PET-OMat-S (machine-learned potential) gives GaAlN<sub>2</sub> [P4/mmm] (-3% strain along the [001] axis, no transverse cell relaxation) a minimum optical phonon frequency ω<sub>min</sub> at the Γ point (imaginary modes negative) of 214.8 1/cm.
PET-OMat-S (machine-learned potential) predicts that BeZnS<sub>2</sub> [P-4m2] has a minimum optical phonon frequency ω<sub>min</sub> at the Γ point (imaginary modes negative) of 144.7 1/cm.